According to HSE06+D3(BJ), the Pt$_\text{Zr}^{0}$ defect (site 1 of 2) in trigonal Zr$_{2}$SnPtSe$_{8}$ (space group P3m1) (36-atom cell, chemical potentials of the pure elements) (remark: doubtful: it includes the strain energy of another functional's geometry) has a formation enthalpy of 4.3 eV.

According to r2SCAN, a neutral Al interstitial in BaAuAl6 (space group P4/mmm) (32-atom cell, from the pure elements) has a formation enthalpy of 1.3 eV.

At the r2SCAN level, a neutral In vacancy (6-fold site) in In3Ga3S8 (space group Imm2) (28-atom cell, from the pure elements) shows a formation enthalpy of 0.1 eV.

At the PET-OMat-S (machine-learned potential) level, the V$_\text{Fe}^{0}$ defect (site 1 of 2) in hexagonal LuFe$_{2}$ (space group P6$_{3}$/mmc) (iron-rich, 36 atoms/cell) shows a formation enthalpy of 1.9 eV.

According to r2SCAN, the B$_\text{Rh}^{0}$ defect (site 3 of 4) in orthorhombic Rh$_{4}$Cu$_{2}$B$_{3}$ (space group Amm2) (36-atom cell, chemical potentials of the pure elements) has a formation enthalpy of 3.8 eV.

At the HSE06 level, the V$_\text{Zr}^{0}$ defect in tetragonal ordered Zr$_{0.5}$Ti$_{0.5}$Fe (space group P4/mmm) (32-atom cell, chemical potentials of the pure elements) (remark: doubtful: it includes the strain energy of another functional's geometry) shows a formation enthalpy of 3.5 eV.

At the PBEsol level, a neutral N interstitial in Ni7Sn (space group Fm-3m) (32-atom cell, Sn-rich) shows a formation enthalpy of -0.2 eV.

According to r2SCAN, the V$_\text{Np}^{0}$ defect in cubic NpAl$_{2}$ (space group Fd-3m) (neptunium-rich, 24 atoms/cell) (remark: doubtful: it includes the strain energy of another functional's geometry) has a formation enthalpy of 1.2 eV.

At the TPSS level, a neutral Nb-on-Rh antisite in NbRhP (space group Pnma) (24-atom cell, from the pure elements) (remark: doubtful: it includes the strain energy of another functional's geometry) shows a formation enthalpy of 1.0 eV.

At the optB88-vdW level, the V$_\text{Sr}^{0}$ defect in tetragonal SrLa$_{2}$InN (space group P4/mmm) (30-atom cell, chemical potentials of the pure elements) (remark: doubtful: it includes the strain energy of another functional's geometry) shows a formation enthalpy of 2.4 eV.

At the HSE06 level, the Pt$_\text{Zn}^{0}$ defect in tetragonal PtPd$_{9}$Zn$_{2}$ (space group P4/mmm) (48-atom cell, chemical potentials of the pure elements) (remark: doubtful: it includes the strain energy of another functional's geometry) shows a formation enthalpy of 1.5 eV.

At the PBEsol level, the V$_\text{Ti}^{0}$ defect (5-fold site) in monoclinic BaTi$_{2}$AlO$_{6}$ (space group Cm) (30-atom cell, chemical potentials of the pure elements) shows a formation enthalpy of 4.6 eV.